DFT results

According to transition-state theory on HSE06-D3(BJ)//r2SCAN+rVV10, the reaction O-HfI3* + H2O → O-HfI2(OH)* + HI (co-reactant's ligand exchange; following O-H* + HfI4 → O-HfI3* + HI; the grafted Hf is bonded to one O and one OH of the surface) on α-cristobalite SiO2(101) with 4.9 Q3 silanols (single Si-OH) per nm² (1.63 nm² cell) (remark: r2SCAN+rVV10 missed its lab check on barriers; the products lie above the transition state) has a log10 of the rate of crossing the barrier in s⁻¹ (from the gas at 1 Torr, per free site, 300 °C) of 3.5, a log10 of the rate of crossing the barrier in s⁻¹ (from the gas at 1 Torr, per free site, 400 °C) of 3.4, a log10 of the rate constant of crossing the barrier in s⁻¹ (from the adsorbed state, 100 °C) of 0.2, a log10 of the rate constant of crossing the barrier in s⁻¹ (from the adsorbed state, 200 °C) of 3.0, a log10 of the rate constant of crossing the barrier in s⁻¹ (from the adsorbed state, 300 °C) of 4.8 and a log10 of the rate constant of crossing the barrier in s⁻¹ (from the adsorbed state, 400 °C) of 6.0. At the transition-state theory on HSE06-D3(BJ)//r2SCAN+rVV10 level, the reaction Si2H6(g) + H* → Si2H5* + H2(g) (exchange with a surface group; the molecule's Si atom gives one of its own H atoms to the leaving group, and takes the surface's) at a surface Si atom on Si(001)-2x1:H (2.36 nm² cell) (remark: not checked against measurements) shows a log10 of the rate of crossing the barrier in s⁻¹ (from the gas at 1 Torr, per free site, 400 °C) of -9.4, a log10 of the rate of crossing the barrier in s⁻¹ (from the gas at 1 Torr, per free site, 600 °C) of -6.4, a log10 of the rate of crossing the barrier in s⁻¹ (from the gas at 1 Torr, per free site, 800 °C) of -4.4, a log10 of the rate of crossing the barrier in s⁻¹ (from the gas at 1 Torr, per free site, 1000 °C) of -3.0, a log10 of the rate constant of crossing the barrier in s⁻¹ (from the adsorbed state, 400 °C) of -2.4 and a log10 of the rate constant of crossing the barrier in s⁻¹ (from the adsorbed state, 600 °C) of 1.4. According to transition-state theory on HSE06-D3(BJ)//r2SCAN+rVV10, the etch step (*Si)SiCl3 + HCl(g) → *SiH + SiCl4(g) (HCl breaking the last Si-Si back bond; once the site has reacted with 2 HCl) on Si0.5Ge0.5(100)-(2×1) surface, each dimer atom capped by one Cl (1.22 nm² cell) (remark: r2SCAN+rVV10 missed its lab check on barriers; a higher saddle may lie on the way; a lower path may exist; includes the strain of a crowded layer; one random arrangement of the alloy) has a log10 of the rate of crossing the barrier in s⁻¹ (from the gas at 1 Torr, per free site, 25 °C) of -26.8, a log10 of the rate of crossing the barrier in s⁻¹ (from the gas at 1 Torr, per free site, 250 °C) of -14.1, a log10 of the rate of crossing the barrier in s⁻¹ (from the gas at 1 Torr, per free site, 600 °C) of -7.1, a log10 of the rate constant of crossing the barrier in s⁻¹ (from the adsorbed state, 25 °C) of -20.6 and a log10 of the rate constant of crossing the barrier in s⁻¹ (from the adsorbed state, 250 °C) of -6.9. According to transition-state theory on r2SCAN+rVV10, the etch step (*N)2(*NH)HfF + H2O(g) → (*N)2HfF(OH)···*NH2 (H2O adding across the Hf-N back bond (to *NH); Hf in place of the reacting Si atom; the site also has a dative bond to *NH) on β-Si3N4(0001) with NH2 and NH coverages of 6.0 and 6.0 nm⁻² (1.50 nm² cell) (remark: this method missed its lab check on barriers) has a log10 of the rate of crossing the barrier in s⁻¹ (from the gas at 1 Torr, per free site, 250 °C) of 4.7, a log10 of the rate of crossing the barrier in s⁻¹ (from the gas at 1 Torr, per free site, 600 °C) of 3.5, a log10 of the rate constant of crossing the barrier in s⁻¹ (from the adsorbed state, 25 °C) of 6.4, a log10 of the rate constant of crossing the barrier in s⁻¹ (from the adsorbed state, 250 °C) of 9.3 and a log10 of the rate constant of crossing the barrier in s⁻¹ (from the adsorbed state, 600 °C) of 10.9. According to transition-state theory on r2SCAN+rVV10, the reaction SiH2Cl2(g) + H* → SiH2Cl* + HCl(g) (exchange with a surface group; the two bonds swap partners) at a surface Ge atom on Ge(001)-2x1:H (2.56 nm² cell) (remark: not checked against measurements) has a log10 of the rate of crossing the barrier in s⁻¹ (from the gas at 1 Torr, per free site, 300 °C) of -10.2, a log10 of the rate of crossing the barrier in s⁻¹ (from the gas at 1 Torr, per free site, 400 °C) of -8.3, a log10 of the rate of crossing the barrier in s⁻¹ (from the gas at 1 Torr, per free site, 500 °C) of -6.9, a log10 of the rate constant of crossing the barrier in s⁻¹ (from the adsorbed state, 300 °C) of -1.3, a log10 of the rate constant of crossing the barrier in s⁻¹ (from the adsorbed state, 400 °C) of 0.8 and a log10 of the rate constant of crossing the barrier in s⁻¹ (from the adsorbed state, 500 °C) of 2.4. According to transition-state theory on HSE06-D3(BJ)//r2SCAN+rVV10, the ligand transfer F* + TiCl4 → Cl* + TiFCl3, which hands Cl to a top Hf atom (originally bonded to 5 F and 1 O) on amorphous HfO2 film surface carrying 6.7 fluorine atoms per nm² (1.19 nm² cell) (remark: r2SCAN+rVV10 missed its lab check on barriers; a higher saddle may lie on the way; a lower path may exist; much of the barrier may be the way back from a partly reacted state; one patch of a glass that a learned potential made; the barrier may be largely the molecule's release from another site; the products lie above the transition state; the surface is metastable, as it has a lower form) has a log10 of the rate of crossing the barrier in s⁻¹ (from the gas at 1 Torr, per free site, 350 °C) of 4.4. According to transition-state theory on RPBE//r2SCAN+rVV10, the etch step Br2(g) → Br (on 1 Mg) + Br (on 1 O) (Br2 breaking its Br-Br bond) on uncovered MgO (100) crystal face (1.41 nm² cell) (remark: not checked against measurements) has a log10 of the rate of crossing the barrier in s⁻¹ (from the gas at 1 Torr, per free site, 250 °C) of -6.6, a log10 of the rate of crossing the barrier in s⁻¹ (from the gas at 1 Torr, per free site, 600 °C) of -2.9, a log10 of the rate constant of crossing the barrier in s⁻¹ (from the adsorbed state, 25 °C) of -8.9, a log10 of the rate constant of crossing the barrier in s⁻¹ (from the adsorbed state, 250 °C) of 0.4 and a log10 of the rate constant of crossing the barrier in s⁻¹ (from the adsorbed state, 600 °C) of 5.4.